Calculated properties

Within r2SCAN+rVV10, C₁₀H₁₆CdN₂O₄S₄ (P1̄) is found to have a nearest neighbours (H–C) of 1.09 Å, a nearest neighbours (N–C) of 1.17 Å, a nearest neighbours (O–S) of 1.45 Å, a nearest neighbours (C–S) of 1.63 Å and a nearest neighbours (N–Cd) of 2.23 Å.
Within r2SCAN+rVV10, La₃SbI₃ (I4₁32) is found to have a reflectance (450 nm) of 15 %, a reflectance (550 nm) of 15 %, a reflectance (633 nm) of 18 % and a reflectance (650 nm) of 18 %.
intermetallic YSn (Cmcm) was studied in r2SCAN, where its nearest neighbours (Sn–Sn) equals 2.97 Å and its nearest neighbours (Y–Sn) equals 3.11 Å.
Within r2SCAN, LaRh₂GaGe (lanthanum rhodium gallium germanide) (I4mm) is found to have a mean Bader basin volume (La) of 21.4 Å³, a mean Bader basin volume (Rh) of 19.6 Å³, a mean Bader basin volume (Ga) of 15.8 Å³ and a mean Bader basin volume (Ge) of 17.6 Å³.
K₂TbPuTe₄ (potassium terbium plutonium telluride) (P2/m) was studied in r2SCAN+rVV10, where its nearest neighbours (Tb–Te) equals 3.10 Å, its nearest neighbours (Pu–Te) equals 3.15 Å and its nearest neighbours (K–Te) equals 3.47 Å.
Within r2SCAN, intermetallic MgZn₂Ga₅ (Immm) is found to have a mean Bader charge (Mg) of 1.41 e, a mean Bader charge (Zn) of -0.38 e and a mean Bader charge (Ga) of -0.13 e.
Na₂BiInBr₆ (sodium bismuth indium bromide) (R3) was studied in r2SCAN+rVV10, where its electrons per atom (filled shells, Bi 6s) equals 2.0, its band centre from the valence band top (filled shells, Bi 6s) equals -10.32 eV, its electrons per atom (filled shells, Bi 6p) equals 2.0, its electrons per atom (filled shells, In 5s) equals 1.9, its band centre from the valence band top (filled shells, In 5s) equals -2.32 eV and its electrons per atom (filled shells, In 5p) equals 0.8.
Within r2SCAN, Ag₂SrGeF₈ (P2/m) is found to have a field gradient Vzz (Ag) of 11.0 ×10²¹ V/m², a field gradient's asymmetry (Ag) of 0.02, a field gradient Vzz (Sr) of -7.90 ×10²¹ V/m², a field gradient's asymmetry (Sr) of 0.85, a quadrupole coupling size (Sr) of 58.3 MHz and a highest NQR line (Sr) of 9.12 MHz.